Calculated properties

[HSEsol] Cr3Fe (Pm-3n) (remark: doubtful): bulk modulus B = 322 GPa
[PET-OMat-S (machine-learned potential)] orthorhombic ordered Sn0.5Ge2.5Pb (Pmm2, no. 25): bulk modulus B = 42 GPa
[DFT (PBEsol)] RbLiCrO4 (P63): bulk modulus B = 30 GPa
[MACE-MPA-0 (machine-learned potential)] hexagonal NaGaAsH (P63mc, no. 186): bulk modulus B = 32 GPa
[MACE-MPA-0 (machine-learned potential)] cubic Al3S4 (P-43m, no. 215): bulk modulus B = 58 GPa
[DFT (PBEsol)] tetragonal NiAg6 (I4/mmm, no. 139): bulk modulus B = 129 GPa
[PET-OMAD-S (machine-learned potential)] rhombohedral GeSn8C (R3m, no. 160): bulk modulus B = 47 GPa
[SevenNet-0 (machine-learned potential)] MnNi6In (P4/mmm): bulk modulus B = 120 GPa
[PET-OMat-S (machine-learned potential)] tetragonal Ca6CTeCl6 (P4/mmm, no. 123): bulk modulus B = 33 GPa
[DFT (r2SCAN)] monoclinic AuGaSTe (Cc, no. 9): bulk modulus B = 27 GPa
[PET-MAD-S 1.6 (machine-learned potential)] monoclinic PbSr4O5 (C2/m, no. 12): bulk modulus B = 92 GPa
[hybrid DFT (HSE06)] rhombohedral Au2In2SnSb (R3m, no. 160): bulk modulus B = 70 GPa